SiPh(OMe)3 adsorbed on amorphous HfO2 with 6.7 OH per nm², adsorbed without dissociation, 0.42/nm² by r²SCAN+rVV10 (remark: one small patch, and a learned potential made the glass) => deformation energy of the surface 0.28 eV, deformation energy of the adsorbate 0.19 eV, interaction energy of the deformed adsorbate and surface -2.04 eV, nonlocal dispersion term of the adsorption energy -0.80 eV
pyridine adsorbed on bare rutile TiO2(110), coverage 0.87 per nm², intact by r²SCAN+rVV10 => deformation energy of the surface 0.32 eV, deformation energy of the adsorbate 0.02 eV, interaction energy of the deformed adsorbate and surface -1.86 eV, nonlocal dispersion term of the adsorption energy -0.36 eV